Computed values

ordered MgSn0.5Si0.5As2 [I-42m] by PET-MAD-S 1.6 (machine-learned potential) (remark: without LO-TO splitting) => highest-frequency Γ mode without LO–TO splitting 395 1/cm